{"formula": "MoAgNi2", "sg": "I4/mmm", "xc": "r²SCAN", "energy of formation [eV/atom]": 0.33}
{"formula": "MgCd3O4", "sg": "P-43m", "case": "-0.75% uniaxial strain along [110]", "xc": "HSE12", "calculated band gap [eV]": 2.26}
{"formula": "Cs2SrSn2SeS3", "sg": "Cm", "xc": "PET-MAD-S 1.6 (machine-learned potential)", "volume [Å³/atom]": 33.4}
{"formula": "yttrium sesquiselenide (Y2Se3)", "sg": "R-3c", "xc": "r²SCAN", "mean electron mass [m_e]": 0.88}
{"formula": "AlB2N3", "sg": "Imm2", "xc": "HSE06+BSE", "refractive index at 589 nm with excitons": 2.197}
{"formula": "PtPd5GeSi2", "sg": "Amm2", "xc": "MACE-MPA-0 (machine-learned potential)", "bulk modulus [GPa]": 172}
{"formula": "Tb2B", "sg": "R-3m", "xc": "SevenNet-l3i5 (machine-learned potential)", "remark": "doubtful: it relaxed to a cell whose proportions differ from the given one's by over 8%", "lowest optical phonon at the zone centre (negative if imaginary) [cm⁻¹]": 72.73}
{"formula": "CsGaTe2", "sg": "C2/c", "xc": "r2SCAN+D3(BJ)", "calculated smallest direct gap [eV]": 1.937}
{"formula": "K4Cu4SeS3", "sg": "Imm2", "case": "(010) plane strained biaxially by +2.4%, remaining dimensions unchanged", "xc": "r²SCAN", "lowest optical phonon at the zone centre (negative if imaginary) [cm⁻¹]": 56.83}
{"formula": "Mg7S2Se3Te2", "sg": "R3m", "xc": "PBEsol", "remark": "doubtful", "mean electronic relative permittivity": 4.945, "long-wavelength refractive index (mean over directions)": 2.224}
{"formula": "Sc2RuIr", "sg": "P4/mmm", "case": "on the lattice of Sc2RuNi", "xc": "LDA (VWN)", "mean Fermi velocity [10⁵ m/s]": 6.639}
{"formula": "TiNiIn", "sg": "P6_3/mmc", "case": "with the lattice vectors of TiPtIn", "xc": "PBEsol+SOC", "net moment [μB/atom]": 0.00}